| compound | case | theory | remark | result |
|---|---|---|---|---|
| β-Si3N4(0001) surface terminated with 6.0 NH2 and 6.0 NH per nm² | band of the antisymmetric Si-N stretch of N bonded to Hf and two Si (one mode per cell) at the reacting site after the step N-H* + N-HfCl3* → (N)2HfCl2* + HCl (earlier: HfCl4 binds at N-H and loses Cl as HCl), 1.5 nm² supercell | DFT-PBEsol | another conformer than in r2SCAN+rVV10; the product may have lower forms | d_avg of the bonds involved in the stretching mode 1.690 Å |
| OH-terminated α-cristobalite SiO2(101) with 4.9 single Si-OH groups per nm² | band of the antisymmetric C-H stretch of CH3 bonded to N (the lower in wavenumber of 2 such; one mode per cell) at the reacting site after the step O-HfCl3* + MeNH2 → O-HfCl2(NHMe)* + HCl (earlier: HfCl4 binds at O-H and loses Cl as HCl), 1.6 nm² supercell | DFT-PBEsol | another conformer than in r2SCAN+rVV10; the product may have lower forms | d_avg of the bonds involved in the stretching mode 1.105 Å |
| Si(100)-(2×1), with one NH2 and one H on each dimer, and every NH2 on the same side of the row | band of the Si-N stretch of NH bonded to Mo and Si (mixed with the Mo-N stretch of NH bonded to Mo and Si; the higher in wavenumber of 2 such; one mode per cell) at the reacting site after the step N-H* + MoO2Cl2 → N-MoO2Cl* + HCl, 1.2 nm² cell | r2SCAN+rVV10 | the product may have lower forms | d_avg of the bonds involved in the stretching mode 1.772 Å; longitudinal Cartesian force constant between the bonded atoms 14.6 eV/Å²; share of the assigned vibration in the band 38 % |
| amorphous InGaZnO4 with a surface OH density of 6.9 nm⁻² | band of the symmetric W-F stretch of F bonded to W (one mode per cell) at the reacting site after the step O-WF5* + H2O → O-WF4(OH)* + HF (earlier: WF6 binds at O-H and loses F as HF), 1.2 nm² supercell | rev-vdW-DF2 | one small patch, and a learned potential made the glass; the product may have lower forms | d_avg of the bonds involved in the stretching mode 1.911 Å |
| aminated monoclinic HfO2(001) with surface densities of 3.8 bridging NH2/nm² and 3.8 bridging OH/nm² | band of the antisymmetric N-H stretch of NH2 bonded to two Hf (one mode per cell) at the reacting site before the step N-H* + SiMe3(NMe2) → N-SiMe3* + HNMe2, 1.1 nm² supercell | DFT-PBEsol | - | d_avg of the bonds involved in the stretching mode 1.024 Å |
| bare GaN(10-10) | band of the antisymmetric C-H stretch of CH3 bonded to Si (the 3rd highest in wavenumber of 3 such; 2 modes per cell) at the reacting site after the step SiMe3(NMe2) → SiMe3* + NMe2*, 1.0 nm² supercell | r2SCAN+rVV10 | the product may have lower forms | d_avg of the bonds involved in the stretching mode 1.099 Å; longitudinal Cartesian force constant between the bonded atoms 28.9 eV/Å² |
| germanium (100)-(2×1) surface with one OH group and one hydrogen atom per dimer and the groups lined up on one side of the row | band of the N-C stretch of CH3 bonded to N (mixed with the C-C stretch of CH3 bonded to C; the lower in wavenumber of 2 such; one mode per cell) at the reacting site after the step O-H* + Hf(NEtMe)4 → O-Hf(NEtMe)3* + HNEtMe, 1.3 nm² supercell | DFT-PBEsol | the product may have lower forms | d_avg of the bonds involved in the stretching mode 1.450 Å |
| clean Mo(110) surface | band of the symmetric W-F stretch of F bonded to Mo and W (one mode per cell) at the reacting site before the step WF4* → WF3* + F* (earlier: WF6 dissociates at its bond to F, then the fragment gives F to the face), 1.1 nm² supercell | r2SCAN+rVV10 | - | d_avg of the bonds involved in the stretching mode 1.961 Å; longitudinal Cartesian force constant between the bonded atoms 14.3 eV/Å² |
| Ir(111), with a quarter layer of O in fcc hollows (2×2) | band of the Ru-C stretch of CH bonded to two C and Ru (mixed with the skeletal bend at CH bonded to two C and Ru; one mode per cell) at the reacting site after the step RuCp2 → Ru(C5H5)* + C5H5*, 1.0 nm² cell | r2SCAN+rVV10 | the product may have lower forms | d_avg of the bonds involved in the stretching mode 2.204 Å; longitudinal Cartesian force constant between the bonded atoms 5.2 eV/Å²; share of the assigned vibration in the band 54 % |